* CH<sub>3</sub>CHNCH<sub>3</sub> adsorbed on the Al-terminated Ni<sub>2</sub>Al<sub>3</sub>(10-11) surface: rev-vdW-DF2 adsorption zero-point energy difference, adsorbed minus free state 0.04 eV, Bader charge on the adsorbate (net) -1.55 e, Δφ on adsorption at 1.21 nm² per adsorbate -0.22 eV, highest-frequency harmonic mode of the adsorbate 2985 cm-1